At the DD-r2SCANH with spin-orbit coupling level, NaCdGeAs2 (space group P-1) shows an excess of the least direct gap over the band gap by DD-r2SCANH of 0.14 eV.